DFT results

Calculations on an added boron atom in amorphous WSi2 (mean over cells) with r²SCAN (remark: not checked against measurements; a site's energy may be too low, if the glass itself settled; the glass itself settled at a site, which makes this unsure; a most stable site has a host atom moved to another place, and a lower one may have been missed; a learned potential made the glass) yield a ZPE correction to E_D of -0.02 eV.